Calculated properties

| Crystal | Symmetry | Theory | Remark | Energy of mixing from WMoS4 and WSnS4 in the P-6m2 structure [meV/atom] |
|---|---|---|---|---|
| Mo1 S8 Sn1 W2 | Pmm2, orthorhombic | DFT (PBE) | doubtful: it includes the strain energy of another functional's geometry | 92.15 |